DFT results

DFT-HSE06 run on C16H14N4OS [#2] finished: calculated band gap = 3.85 eV
DFT-r2SCAN run on Sr3Ag4In4 [#71] (remark: metallic, and in good metals electrons carry most of the heat) finished: B/G ratio = 2.56, vl = 3.31 km/s, sound velocity vT (shear mode) = 1.68 km/s, average speed of sound = 1.88 km/s, θD = 188 K, minimum lattice thermal conductivity = 0.42 W/m-K
r2SCAN+rVV10 run on BaZnSe2 [#84] finished: volume = 34.8 Å³/atom
DFT-r2SCAN run on Rb2PaF7 [#15] finished: hole eff. mass (9° from c) = 11 m₀, valence-band hole effective mass at an angle of 9° to the reciprocal axis a* = 34 m₀
DFT-r2SCAN run on FrFe2Te3 [Cmcm] finished: mean atomic spin moment of iron including its induced spin density = 3.72 μ_B
DFT-r2SCAN run on LaAu2Zn3 [#191] finished: C_abs/V of a small sphere in water (400–700 nm) = 26 μm²/μm³, C_abs/V of a small sphere in water (700–1350 nm) = 4.5 μm²/μm³
r2SCAN+rVV10 run on La5IrSb2 [#62], 121Sb Mössbauer resonance finished: antimony isomer shift referenced to InSb = 1.44 mm/s, eQV_zz(Sb) = 2.31 mm/s, zz component of the Sb electric-field-gradient tensor in its principal axis system = -5.28 ×10²¹ V/m², ηQ(Sb) = 0.11
DFT-r2SCAN run on double perovskite Ba2YbNbO6 finished: mean atoms-in-molecules (AIM) basin volume for Ba = 22.7 Å3, mean atoms-in-molecules (AIM) basin volume for Yb = 11.7 Å3, mean atoms-in-molecules (AIM) basin volume for Nb = 8.8 Å3, mean atoms-in-molecules (AIM) basin volume for O = 13.7 Å3
DFT-r2SCAN run on AcBeH5 [#167] finished: 6d-projected electron count per Ac site in the occupied bands = 1.7, band center ε_6d − E_VBM of occupied Ac states = -3.04 eV, 5f-projected electron count per Ac site in the occupied bands = 0.5, band center ε_5f − E_VBM of occupied Ac states = -2.00 eV, 1s-projected electron count per H site in the occupied bands = 1.0, band center ε_1s − E_VBM of occupied H states = -2.90 eV
DFT-r2SCAN run on SrLaGe4 [#119] finished: abs(CQ) for La = 13.4 MHz, highest nuclear quadrupole resonance frequency of lanthanum = 2.86 MHz
r2SCAN shifted to the HSE06 gap run on Sr2YBiO6 [#148] finished: static index of refraction (electronic only) = 1.96, high-frequency relative permittivity = 3.86, refractive index n (λ = 589 nm) = 2.01, birefringence Δn at long wavelengths = 0.026, Δn at 589 nm = 0.025, νd = 27
DFT-r2SCAN run on La4NiIn [#11] finished: net magnetic moment μ = 0.13 μB per atom